First-principles data

Within r2SCAN, a Zn atom (bonded to 4 O; 3.84 Å from the defect) at an O vacancy holding one H (charge +1; as H on metal; the missing O was bonded to 1 In and 2 Zn; nearest metals Zn at 1.7 Å, Zn at 1.9 Å, In at 2.2 Å, Zn at 3.3 Å and Zn at 3.5 Å) in amorphous indium zinc oxide with an atomic In:Zn ratio of 1:1 (remark: not checked against measurements; a learned potential made the glass; without the cell's charged background, about 0.2 eV higher per unit of positive charge; with the core hole its sign may differ) is found to have an initial-state Zn 1s binding-energy shift (relative to its element's mean in the defect-free film) of -0.17 eV and an initial-state Zn 1s binding-energy shift (relative to the same atom without the defect) of 0.07 eV.
An N atom (bonded to 2 C and Hf, and to Zr of the surface; one of 2 alike) of intact adsorbed Hf(NEtMe)4 on monoclinic ZrO₂(-111) hydroxylated to 4.5 bridged OH groups/nm² (areal coverage of 0.75 per square nanometer) was studied in r2SCAN on r2SCAN+rVV10 geometries (remark: at best metastable, as a reacted form is lower; a bond of the surface opens), where its Bader charge of N (ground state) equals -1.27 e, its Bader charge of N (with the core hole, counting its charge) equals -1.20 e, its adsorbate's gain of Bader electrons with the core hole (which overstates the charge transfer) equals 0.21 and its range of the initial-state N 1s shifts over the like atoms (highest less lowest) equals 0.09 eV.
Within PBEsol, the band of the bend of SiH bonded to three Ru (mixed with the antisymmetric stretch of H bonded to Ru and Si; the lower in wavenumber of 2 such; 2 modes per cell) at the reacting site before the step SiH3* → SiH2* + H* (earlier: SiH4 dissociates at its bond to H) on bare Ru(0001) (1.0 nm² cell) (remark: such values missed their lab check in r2SCAN+rVV10; other bonds also changed, which the equation doesn't show) is found to have a harmonic wavenumber (intensity-weighted mean) of 503 cm-1.
Within r2SCAN, an O atom (neighbours In at 2.10 Å (which has 5 O), In at 2.15 Å (5 O), In at 2.16 Å (6 O); 2.56 Å from the defect) at interstitial H (charge -1; as H on metal; nearest metals In at 1.8 Å, Ga at 2.3 Å, Ga at 2.5 Å, In at 3.0 Å and In at 3.1 Å) in amorphous indium gallium oxide with an atomic In:Ga ratio of 1:2 (remark: not checked against measurements; a learned potential made the glass; usually not the lowest form at this charge; without the cell's charged background, about 0.2 eV higher per unit of positive charge; with the core hole its sign may differ) is found to have an initial-state O 1s binding-energy shift (relative to its element's mean in the defect-free film) of -0.71 eV and an initial-state O 1s binding-energy shift (relative to the same atom without the defect) of -0.61 eV.
Within ωB97X-D3(BJ), the reactant complex (RC) of the protolysis Al(CH₃)₂(OH)(g) + H₂O(g) → Al(CH₃)(OH)₂(g) + CH₄(g) (singlet state) is found to have a H-C distance (bond that the reaction forms) of 2.96 Å and a H-C Mayer bond order (bond that the reaction forms) of 0.00.
Within PBEsol (partly with r2SCAN force constants) + T-matrix and Boltzmann transport, Y on In's site in wurtzite InN in P63mc (neutral, 1e20 defects/cm³, averaged over directions) (remark: the same calculation in r2SCAN missed its lab check; the host's gap nearly or wholly closes in this functional) is found to have a reduction of the lattice thermal conductivity at 300 K of 25 % and an added thermal resistivity at 300 K of 3.0 m K/kW.
Within HSE06 + a hydrogenic model with r2SCAN's band mass, a S dopant on an As site (S_{As}) in ordered AlSb₀.₁₂₅As₀.₈₇₅ in #216 (ordered alloy, 24g, Al×4 at 2.47 Å on average) (remark: this method missed its lab check) is found to have a transition level above valence band (+1/0) of 1.63 eV and a transition level below conduction band (+1/0) of 0.03 eV.
An In atom (bonded to 5 O; 3.60 Å from the defect) at an O vacancy with one H 2.3 Å away (charge -1; as H on metal; the missing O was bonded to 3 In; the metals nearest to the vacant site are In at 1.3 Å, In at 2.0 Å, In at 2.5 Å, In at 3.7 Å and In at 3.8 Å) in amorphous indium gallium oxide with an atomic In:Ga ratio of 3:1 was studied in r2SCAN (remark: such values missed their lab check, which had only other elements; a learned potential made the glass; the structure isn't a minimum in HSE06; it may ionize in a larger cell; metals trap two of the electrons, and in HSE06 such forms are almost never as stable as charge +1), where its quadrupole coupling C_Q of ¹¹⁵In equals -191 MHz and its field-gradient asymmetry η equals 0.64.